First-principles data

Compound, System, Method, Remark, Result
"In-Ga-Zn oxide (amorphous, 3:1:2 metal atomic ratio)", "In atom (bonded to 5 O and 1 H; to 6 O without the defect; 2.16 Å from the defect) at an O vacancy with one H 2.0 Å away (charge -1; as H on metal; the missing O was bonded to 3 In; the metals nearest to the vacant site are In at 1.7 Å, In at 1.7 Å, In at 2.2 Å, Ga at 3.6 Å and Ga at 3.6 Å)", r²SCAN, "such values missed their lab check, which had only other elements; a learned potential made the glass; metals trap two of the electrons, and in HSE06 such forms are almost never as stable as charge +1", quadrupole coupling C_Q of ¹¹⁵In -126 MHz; field-gradient asymmetry η 0.71
In-Zn-O in the amorphous phase (In:Zn at. ratio 1:1), "In atom (bonded to 5 O at 2.12 to 2.19 Å), undefected host, quenched structure no. 7", HSE06 on r2SCAN geometries, "such values missed their lab check, which had only other elements; a learned potential made the glass", quadrupole coupling C_Q of ¹¹⁵In 184 MHz